When Ni4RhCu4 (space group I4/mmm, no. 139) is calculated with r2SCAN, the log moment slope with log volume is 2.65 and the hydrostatic bulk modulus is 188 GPa.
We ran r2SCAN+rVV10 on C15H9BrClF4IO3 (space group P-1, no. 2) and found that its field gradient Vzz (I) is -124 ×10²¹ V/m², its field gradient's asymmetry (I) is 0.34, its quadrupole coupling size (I) is 2070 MHz, its highest NQR line (I) is 608 MHz, its field gradient Vzz (Br) is 75.2 ×10²¹ V/m² and its field gradient's asymmetry (Br) is 0.08.
We ran r2SCAN on V10Si6P (space group P-31m, no. 162) and found that its states at the Fermi level is 0.63 per eV per atom.
We ran r2SCAN on Sc2IrIn8 (space group P4/mmm, no. 123) and found that its plasma frequency is 4.54 eV, its rms Fermi velocity is 7.00 ×10⁵ m/s, its resistivity times mean free path is 17.6 ×10⁻¹⁶ Ω m², its lowest plasma frequency is 3.59 eV, its highest plasma frequency is 4.94 eV and its resistivity times mean free path along best axis is 15.3 ×10⁻¹⁶ Ω m².
We ran r2SCAN with spin–orbit coupling on Na2BaSnS4 (space group I-42m, no. 121) and found that its r2SCAN gap with the coupling is 3.07 eV. Experimentally, Na2BaSnS4 (tetragonal, I-42d) has a band gap of 3.27 eV (single crystal).
When Y6PdAg5 (space group Cmmm) is calculated with r2SCAN, the elastic constant (C11) is 117 GPa, the elastic constant (C12) is 52.8 GPa, the elastic constant (C13) is 58.1 GPa, the elastic constant (C22) is 117 GPa, the elastic constant (C23) is 58.8 GPa and the elastic constant (C33) is 110 GPa.
We ran r2SCAN+rVV10 shifted to the HSE06 gap on C10H8B2N4F4 (space group C2/m, no. 12) and found that its refractive index at long wavelengths is 1.96, its electronic permittivity is 3.84, its refractive index at 589 nm is 2.39, its birefringence at long wavelengths is 0.875, its birefringence at 589 nm is 1.724 and its onset of direct absorption at 1 per μm is 2.23 eV.
We ran r2SCAN with spin–orbit coupling on CaAgVO4 (space group Pnma, no. 62) and found that its valence spin splitting is 0.00 meV, its valence spin splitting coefficient α is 0.00 eV Å, its conduction spin splitting is 0.00 meV and its conduction spin splitting coefficient α is 0.00 eV Å.